HfTi2GeO8 [#25] was studied in PBE, where its calculated lowest direct bandgap equals 2.231 eV.

Within PET-OMAD-S (machine-learned potential), NbW [P3m1] is found to have an enthalpy of formation of 0.38 eV atom⁻¹.

A two-dimensional (2D) nanosheet of tin bismuth indium telluride (SnBiInTe4) was studied in HSE06@PBE (remark: doubtful), where its valence band maximum below the vacuum level equals 5.05 eV.

Within MACE-MPA-0 (machine-learned potential), Fe2CoCu [Cmmm] is found to have a V/N of 11.7 Å³/atom.

Within PBEsol, Si5C3Ge2 [#160] (+2.25% shear strain between [0001] and [1-100]) is found to have a D(E) averaged from about 0.2 eV below to about 0.2 eV above E_F of 0.232 states/eV per atom, an E(ε) − E(0) of 0.469 meV/atom and a shearing stress (τ) of 0.523 GPa.

Within PBE+U, KS2VO7 [#1] is found to have a lattice parameter a of 5.233 Å, a unit-cell edge length b of 5.234 Å and a unit-cell edge length c of 14.24 Å.

Within SevenNet-0+D3(BJ) (machine-learned potential), copper indium aluminum oxide (Cu2InAlO4) [#164] (-0.8% biaxial strain in the (0001) plane) is found to have an E(ε) − E(0) of 0.973 meV/atom and a mean in-plane stress (negative in compression) of -1.687 GPa.

manganese gallium boride (Mn2GaB2) [#65] was studied in PBEsol, where its V/N equals 8.9 Å³/atom.

tin tungsten telluride (SnWTe4) [#187] (+3% biaxial strain in the (0001) plane, other dimensions held) was studied in rev-vdW-DF2, where its D(E) averaged from about 0.2 eV below to about 0.2 eV above E_F equals 0.401 states/eV per atom and its mean in-plane stress (negative in compression) equals 2.807 GPa.

intermetallic MgZnCu [#74] (+3.6% uniaxial strain along [100]) was studied in SevenNet-l3i5 (machine-learned potential), where its E(ε) − E(0) equals 4.259 meV/atom and its axial stress under uniaxial loading (tensile positive) equals 2.381 GPa.

Within LDA, 4H-silicon carbide (started as P63mc) (remark: doubtful: it includes the strain energy of another functional's geometry) is found to have a ΔE relative to P3m1 of -0.03 meV/atom.

LiLaGeP2 [#47] (on the lattice of LiLaSnP2) was studied in PBEsol, where its D(E) averaged from about 0.2 eV below to about 0.2 eV above E_F equals 0.306 states/eV per atom.